Formula	System	Theory	Remark	Result
oxidation of the Si-Si linkage in Si(SiH3)F2-SiH3 (a molecular model of silicon) in aqueous media with HOCl as the oxidant	microsolvated by 3 additional H2O, c(etchant) = 1 mol/L, oxidation in multiple steps	LC-ωPBE-D3(BJ)/SMD//B3LYP-D4	this method missed its lab check; the change with temperature is unreliable	common logarithm of the transition-state theory (TST) rate per bond per second in 1 molar etchant at 80 °C -0.6
H3PO4-assisted hydrolysis of the Si–Si bond in the silicon cluster model SiH2(SiH3)-SiH3 in aqueous solution	3 more waters included explicitly, 1 mol dm⁻³ etchant, proceeds directly with no adduct	ωB97M-V/C-PCM//B3LYP-D4	this method missed its lab check; the change with temperature is unreliable	common logarithm of the transition-state theory (TST) rate per bond per second in 1 molar etchant at 80 °C -11.0; common logarithm of the transition-state theory (TST) rate per bond per second in 1 molar etchant at 160 °C -8.3
the aqueous cleavage of the Ge-Ge bond of GeH2(GeH3)-GeH3 (a cluster model of germanium) by F⁻ with NH4⁺	3 further explicit waters, etchant at 1 mol/L, its parts already together, direct path with no adduct	r²SCAN-D4/SMD//B3LYP-D4	this method missed its lab check; the change with temperature is unreliable; ωB97M-V's barriers for Ge and SiGe are far above those from measured etch rates	per-bond log10 TST rate (rate in s⁻¹) for 1 M preassociated etchant at T = 80 °C -10.5
aqueous cleavage of the Si-Si bond of SiH3-SiH3 (a cluster model of silicon) by water (helped by F⁻)	3 more waters included explicitly, 1 mol dm⁻³ etchant, proceeds directly with no adduct	PBE0-D3(BJ)/SMD//B3LYP-D4	this method missed its lab check; the change with temperature is unreliable; rough, as its top isn't a saddle	common logarithm of the transition-state theory (TST) rate per bond per second in 1 molar etchant at 80 °C -4.5
the aqueous cleavage of the Si-O bond of SiF3-OB(OH)2 (a cluster model of borosilicate glass) by F⁻	3 further explicit waters, etchant at 1 mol/L, associative path	r²SCAN-D4/SMD//B3LYP-D4	this method missed its lab check; the change with temperature is unreliable	common logarithm of the transition-state theory (TST) rate per bond per second in 1 molar etchant at 80 °C 8.7
rupture of the Si–O bond of SiF3-OSiH3 (a molecular model of SiO2) on water attack assisted by 1,2-diaminoethane in aqueous medium	3 extra explicit H2O, [etchant] = 1 M, associative pathway	r²SCAN-D4/SMD//B3LYP-D4	this method missed its lab check; the change with temperature is unreliable; another path, with a much lower barrier, may be taken instead	common logarithm of the transition-state theory (TST) rate per bond per second in 1 molar etchant at 80 °C 6.5
aqueous cleavage of the Al-O bond of [Al(OH)3-OSi(OH)3]⁻ (a cluster model of a silicate of Al) by F⁻	with 3 extra explicit water molecules and 1 M etchant, route where the new group first attaches to the metal	ωB97M-V/C-PCM//B3LYP-D4	this method missed its lab check; the change with temperature is unreliable; continuum solvation is poor at so high a charge; the metal has fewer neighbors than in many solids, so may react far more easily than its film; the metal may hold too few waters; ωB97M-V's barriers on metals are below measured ones; forms with a further bridge, which can be much lower, were left out	common logarithm of the transition-state theory (TST) rate per bond per second in 1 molar etchant at 80 °C 3.9
the aqueous cleavage of the Ge-O bond of Ge(OH)2F-OGe(OH)3 (a cluster model of GeO2) by OH⁻	3 further explicit waters, etchant at 1 mol/L, associative path	PBE0-D3(BJ)/SMD//B3LYP-D4	this method missed its lab check; the change with temperature is unreliable	common logarithm of the transition-state theory (TST) rate per bond per second in 1 molar etchant at 80 °C 5.3